Simulation summary

Calculations on one adsorbed Mn atom on an Ag(111) substrate with r²SCAN+rVV10 yield a shortest adatom–Ag bond length at the saddle point of the hop with the lowest activation energy of 2.60 Å, an adatom z coordinate at the saddle point of the easiest hop, with the clean surface's topmost atom at z = 0 of 2.02 Å, a Bader charge at the saddle point of the lowest-barrier hop of 0.55 e and an absolute Hirshfeld spin moment of the adatom at the saddle point of the easiest hop of 5.04 μ_B.
Calculations on a single Ru adatom on 1 ML pseudomorphic Ag/Mo(110) with r²SCAN+rVV10 (remark: the clean slab's structure differs between functionals; the added element's arrangement is assumed) yield a shortest adatom–Ag bond length at the saddle point of the hop with the lowest activation energy of 2.61 Å, an adatom z coordinate at the saddle point of the easiest hop, with the clean surface's topmost atom at z = 0 of 2.04 Å, a Bader charge at the saddle point of the lowest-barrier hop of 0.12 e and an absolute Hirshfeld spin moment of the adatom at the saddle point of the easiest hop of 2.80 μ_B.